HSE06 run on Na2In4I3Cl3 (C2) (remark: doubtful: it includes the strain energy of another functional's geometry) finished: energy of mixing from NaIn2I3 and NaIn2Cl3 in the Immm structure = -2.973 meV/atom